Task: estimate the r²SCAN result for a Zn atom (bonded to 3 O; 2.95 Å from the defect) at interstitial H (charge +1; as a hydroxyl; nearest metals Zn at 2.4 Å, Zn at 2.6 Å, Zn at 2.9 Å, In at 2.9 Å and In at 3.4 Å) in In-Ga-Zn oxide (amorphous, 1:1:2 metal atomic ratio) (remark: such values missed their lab check; a learned potential made the glass).
Answer: quadrupole coupling C_Q of ⁶⁷Zn 51.9 MHz and field-gradient asymmetry η 0.83

Task: estimate the scalar-relativistic PBE0 result for an isolated pair of neutral Li and Os atoms (lowest electronic state found, head-on collision, by centre-of-mass energy) (remark: not checked against measurements; lacks spin-orbit coupling, which matters here).
Answer: distance of closest approach (at 1 eV) 1.614 Å, distance of closest approach (at 3 eV) 1.464 Å, distance of closest approach (at 10 eV) 1.216 Å, distance of closest approach (at 30 eV) 0.979 Å and distance of closest approach (at 100 eV) 0.738 Å

Q: What does r2SCAN+rVV10 give for an O vacancy near the interface of amorphous Al2O3 on bixbyite In2O3(001) (7.3 Å into the bixbyite In2O3 from interface 1, total charge 0, reaction: the O vacancy + H2 → 2 H on its cations) (remark: one path at one site in one model; an end point may not be fully relaxed; may include a change elsewhere in the stack; not checked against measurements)?
A: The reverse barrier is 1.34 eV.

Q: What does HISS give for the N_O defect in amorphous InGaZnO4 with a low mass density of 4.75 g cm⁻³ (oxygen site, original nearest neighbors: Ga 1.83 Å, In 2.10 Å, In 2.21 Å) (remark: a learned potential made the glass; not checked against measurements, and a related check on crystals missed; one site in one model)?
A: The reaction energy of filling the O vacancy (negative if favourable) (from ½N2, charge 0 when empty and -1 when filled, Fermi level at the conduction band minimum) is 0.21 eV and the reaction energy of filling the O vacancy (negative if favourable) (from ½N2, charge +2 when empty and -1 when filled, Fermi level at the conduction band minimum) is -1.73 eV.

Task: estimate the HSE result for InPd2Lu2 [P4/mbm, no. 127] (at the r2SCAN equilibrium geometry).
Answer: mean Fermi velocity 6.31 ×10⁵ m/s

Task: estimate the HSE06 on r2SCAN+rVV10 geometries result for wurtzite AlN with Sc on 16.7% of the cation sites, with the dopants filling whole columns along c (stress-free, Al40Sc8N48 cell, uniform polarization reversal through the layered hexagonal structure).
Answer: computed band gap (at the transition state) 3.08 eV

Task: estimate the optB88-vdW//rev-vdW-DF2 result for CsCl-type RuSi [Pm-3m] (remark: not checked against measurements).
Answer: harmonic free energy of formation at 200 °C -0.483 eV/atom, harmonic free energy of formation at 300 °C -0.484 eV/atom and harmonic free energy of formation at 400 °C -0.485 eV/atom

Task: estimate the transition-state theory on r2SCAN+rVV10 result for the reaction Ru(EtCp)2 → C14H17Ru* + H* (by C-H scission; Ru(EtCp)2 = bis(ethylcyclopentadienyl)ruthenium) at a full inhibitor layer of pyrrole (bound by pyrrole → C4H4N* + ½ H2; 4.0 per nm²), less one molecule per cell, on pristine Cu(111) (supercell area 1.48 nm², p_gas = 10 Pa) (remark: not checked against measurements; assumes that the H is carried off; with estimated vibrations).
Answer: log10 of the net rate per site in s⁻¹, ignoring competing reactions (150 °C) -5.7, log10 of the net rate per site in s⁻¹, ignoring competing reactions (250 °C) -4.7 and log10 of the net rate per site in s⁻¹, ignoring competing reactions (350 °C) -4.0

Q: What does HSE06 (relaxed in HSE06) give for one F atom replacing one O atom in amorphous In-Ga-Zn oxide (In:Ga:Zn atomic ratio 1:4:1) (O site, bond lengths before defect formation: 1.91 Å to Ga, 1.92 Å to Zn, 2.44 Å to In, εF at CBM, vs. ½F2 and ½O2) (remark: a learned potential made the glass; not checked against measurements; one site in one model)?
A: The formation energy (charge +1) is -0.89 eV and the formation energy (charge -1) is -0.09 eV.

Task: estimate the r2SCAN on HSE06 geometries result for the C interstitial (C_i) in cubic GaAs (charge 0, spin 1, about Cs symmetry, nucleus: As with 4 Ga at 2.42 to 2.46 Å, 4.92 Å from the atom with the most spin, mean of 2 alike).
Answer: quadrupole coupling eQVzz/h of ⁷⁵As 16.1 MHz and net spin on the atom (in its Voronoi cell) 0.033 electrons

Task: estimate the r2SCAN+rVV10 result for the etch step COF2(g) → COF (on 1 N and 1 Si) + F (on 1 Si) (COF2 breaking its C-F bond) on bare β-Si3N4(0001) (1.50 nm² cell) (remark: the surface is metastable, as it has a lower form).
Answer: zero-point correction to the reaction energy (from the separated reactants to the product) 0.10 eV

Q: What does ωB97M-V/SMD//B3LYP-D4 give for the cleavage of the In–P bond by HBr in water for the In(OH)2(H2O)-PH2 cluster model of InP (with 3 extra waters treated explicitly, 1 mol L⁻¹ preassembled etchant, metal first coordinates the incoming group) (remark: this method missed its lab check; includes the metal's uptake of water; the metal may hold too few waters)?
A: The electronic energy of the reactant complex relative to the separated reactants is -128.9 kJ/mol, the electronic energy of the first transition state relative to the separated reactants (In-Br forms) is -108.7 kJ/mol, the electronic energy of the intermediate relative to the separated reactants (with the bond whole and a new group other than water on the metal) is -133.7 kJ/mol, the electronic energy of the second transition state relative to the separated reactants (In-O forms, In-P breaks and H transfer) is -1.4 kJ/mol and the electronic energy of the product complex relative to the separated reactants is -94.5 kJ/mol.

Task: estimate the rev-vdW-DF2 result for the reaction SiF2I2(a) → SiFI2(a) + F(a) on PtSi(011), Si termination, b < a < c axis convention (remark: this method missed its lab check; a lower path, on which other bonds change too, may exist; further bonds break past the saddle).
Answer: activation barrier from the adsorbed reactant 0.64 eV and energy of the transition state relative to the gas-phase reactant 0.16 eV

Task: estimate the binary-encounter-Bethe (BEB) theory on Hartree-Fock orbitals with an ωB97M-V threshold result for gaseous Pd(allyl)2 (name: bis(allyl)palladium) (remark: not checked against measurements; Hartree-Fock's electronic state may differ from DFT's).
Answer: peak total electron-impact ionization cross section 20.0 Å² and electron energy at the peak of the ionization cross section 76 eV

Task: estimate the ωB97X-D3(BJ) result for the reactant complex of the gas-phase silylation MoCl4 + Si2H6 → Mo(SiH3)Cl3 + SiH3Cl (triplet).
Answer: Si-Cl distance (bond that the reaction forms) 3.44 Å and Si-Cl Mayer bond order (bond that the reaction forms) 0.02

Q: What does PBE0-D3(BJ) give for gaseous CH3CHCCCH2?
A: The shortest C-H distance is 1.080 Å, the longest C-H distance is 1.09 Å, the shortest C-C distance is 1.260 Å and the longest C-C distance is 1.49 Å.

Q: What does harmonic transition-state theory on RPBE//rev-vdW-DF2 give for the reaction N2H4* → 2 NH2* on Mo(111)?
A: The log10 of the forward rate constant in s⁻¹ (200 °C) is 11.0, the log10 of the forward rate constant in s⁻¹ (300 °C) is 11.5, the log10 of the forward rate constant in s⁻¹ (400 °C) is 11.8, the log10 of the backward rate constant in s⁻¹ (300 °C, per site at unit coverages) is -14.7 and the log10 of the reaction probability per collision from the gas (300 °C) is -0.2.

Q: What does r2SCAN+rVV10 give for P42/nmc-phase HfO2 (tetragonal) (lattice-matched to the polar phase's (101) plane under +2% biaxial strain, in its own preferred orientation by energy) (remark: not checked against measurements; the tetragonal cell is distorted, and is tetragonal only on average)?
A: The mean optical permittivity is 4.72.

Q: What does HSE06 on r2SCAN+rVV10 geometries give for the 180° domain boundary on (10-10) in wurtzite Al0.870La0.130N (zigzag IDB*, single disorder realization, 216 sites) (remark: not checked against measurements; the walls aren't all flat)?
A: The wall energy is 181 mJ/m² and the mean barrier for the wall to move one step, held flat is 558 mJ/m².

Task: estimate the HSE06 on r2SCAN geometries result for an O atom (neighbours In at 2.19 Å (which has 4 O), In at 2.20 Å (5 O), In at 2.21 Å (6 O), In at 2.24 Å (5 O); 2.76 Å from the defect) at an O vacancy (charge 0; the missing O was bonded to 2 In and 1 Ga; nearest metals Ga at 1.7 Å, In at 1.9 Å, In at 2.0 Å, Ga at 3.7 Å and In at 3.7 Å) in amorphous In-Ga oxide (In:Ga = 1:1) (remark: such values missed their lab check; a learned potential made the glass; the structure isn't a minimum in HSE06).
Answer: quadrupole coupling C_Q of ¹⁷O 1.79 MHz and field-gradient asymmetry η 0.28

Q: What does PBE0-D3(BJ)//ωB97X-D3(BJ) give for the gas-phase ion-pair formation e⁻ + AsH(NMe2) → As(NMe2)⁺ + H⁻ + e⁻ (remark: not checked against measurements)?
A: The thermochemical threshold energy at 0 K is 9.16 eV.

Q: What does rev-vdW-DF2 give for the surface step MoI4* + H* ⟶ MoI3* + HI* on Mo3Si(110) terminated by Si (remark: this method missed its lab check; the barrier may be too low, as DFT didn't follow the whole path)?
A: The activation barrier from the separately adsorbed reactants is 1.56 eV.

Q: What does TASK on r2SCAN geometries give for the (111) intrinsic stacking fault in BeSe [F-43m, no. 216] (image separation of 51 Å) (remark: not checked against measurements; a shift away from the gap comes only from the repetition)?
A: The computed band gap narrowing is -0.019 eV, the valence band edge relative to the perfect crystal's is 0.015 eV and the conduction band edge relative to the perfect crystal's is 0.034 eV.

Task: estimate the rev-vdW-DF2//r2SCAN+rVV10 result for the reaction HfCp(NMe2)3 → Hf(C5H5)(NMe2)2* + NMe2* (HfCp(NMe2)3 = (cyclopentadienyl)tris(dimethylamido)hafnium) on clean C54-TiSi2(001) (lateral cell area: 1.57 nm²) (remark: r2SCAN+rVV10 missed its lab check on barriers; a higher saddle may lie on the way; other bonds change too; the slab has a lower form).
Answer: transition-state energy (relative to the separated reactants) -2.16 eV and largest barrier from a minimum on the path itself 0.07 eV